First-principles data

We ran r2SCAN+rVV10 on Cd$_3$Te$_2$Se (Cc) and found that its Cd rms displacement from equilibrium along a, ⟨u_a²⟩^(1/2), at 298 K is 0.154 Å, its root mean square displacement (RMSD) of Cd along the crystallographic b axis at 298 K is 0.153 Å, its √⟨u_c²⟩ of Cd at 298 K is 0.155 Å, its Te rms displacement from equilibrium along a, ⟨u_a²⟩^(1/2), at 298 K is 0.134 Å, its root mean square displacement (RMSD) of Te along the crystallographic b axis at 298 K is 0.133 Å and its √⟨u_c²⟩ of Te at 298 K is 0.136 Å. We ran r2SCAN+rVV10 on CdZnTe2 (Cm) and found that its Cd rms displacement from equilibrium along a, ⟨u_a²⟩^(1/2), at 298 K is 0.149 Å, its root mean square displacement (RMSD) of Cd along the crystallographic b axis at 298 K is 0.151 Å, its √⟨u_c²⟩ of Cd at 298 K is 0.144 Å, its Zn rms displacement from equilibrium along a, ⟨u_a²⟩^(1/2), at 298 K is 0.132 Å, its root mean square displacement (RMSD) of Zn along the crystallographic b axis at 298 K is 0.137 Å and its √⟨u_c²⟩ of Zn at 298 K is 0.138 Å. When ZnIrTeO6 (P-31c) is calculated with r2SCAN, the V$_{zz}$ at the Ir nucleus is -24.4 ×10²¹ V/m² and the Ir quadrupolar asymmetry parameter η$_Q$ is 0.54. When intermetallic CaLa$_3$Au$_4$ (I4/mmm) is calculated with r2SCAN, the elastic anisotropy (universal index) is 0.19. We ran r2SCAN on Mg$_2$ScO$_2$(BO$_3$) (Pbam) and found that its hole polaron stabilization energy is 489 meV. We ran r2SCAN+rVV10 on the monoclinic CuAl (11-2)/SiO$_2$ (100) (I-42d) interface and found that its interface dipole is -0.65 eV. We ran r2SCAN on AuSb$_2$Se (C2/m) and found that its V$_{zz}$ at the Au nucleus is -5.27 ×10²¹ V/m², its Au quadrupolar asymmetry parameter η$_Q$ is 0.11, its magnitude of the Au quadrupole coupling constant is 69.7 MHz and its frequency of the uppermost Au NQR line is 34.9 MHz. We ran r2SCAN on intermetallic Ti$_5$CrMn$_4$ (P4/mmm) and found that its saturation magnetization is 0.20 T and its P(E$_F$) is -68 %.